First-principles data

(001)-oriented ordered SrHf0.25Ti0.75O3 surface (I4_1/a) by DFT-r2SCAN -> specific surface energy 1.25 J m-2
(010)-oriented GeSiSe3 surface (P2_1/c) by r²SCAN+D4 (remark: perhaps lowered by a distortion) -> specific surface energy 0.22 J m-2